Formula & Method & Remark & Further energy gain over its best ordinary site (at a site where it displaces an atom of the sheet, at coarser settings) [eV] \\
\hline
one S atom on free-standing monolayer 1H-MoS2 with O in place of one S of the upper face & r²SCAN+rVV10 & not checked against measurements & 0.34 \\